Simulation summary

DFT-r2SCAN predicts that F4 Lu1 Na1 in I4/mcm has a volume per atom of 13 Å3/atom.